{"formula": "monoclinic ZrO2", "sg": "P21/c", "case": "F on O's site next to Y on Zr's site, charge -1, spin 1/2, on the O site with 3 Zr at a mean 2.09 Å, about C1 symmetry, nucleus: Zr with 7 O at 2.05 to 2.30 Å, 3.31 Å from the atom with the most spin", "xc": "HSE06 hybrid DFT", "remark": "hardly checked against measurements for such a metal; the orbital term is left out, and may be large; the isotropic part lacks core polarization", "Zr-91 spin-dipolar hyperfine constant A_dip (A∥ = A_iso + 2A_dip) [MHz]": -1.81}
{"formula": "HZO", "sg": "Pc", "case": "(Ti_Hf + N_O) complex, polar orthorhombic phase, Hf and Zr in alternate (001) planes, charge 0, spin 1/2, on the O site with 2 Hf and 1 Zr at a mean 2.11 Å, about C1 symmetry, nucleus: Zr with 6 O at 2.02 to 2.27 Å and 1 N at 2.29 Å, 2.29 Å from the atom with the most spin", "xc": "PBEsol on HSE06 geometries", "remark": "hardly checked against measurements for such a metal; this charge is never the stable one; the isotropic part lacks core polarization", "Zr-91 spin-dipolar hyperfine constant A_dip (A∥ = A_iso + 2A_dip) [MHz]": -0.66}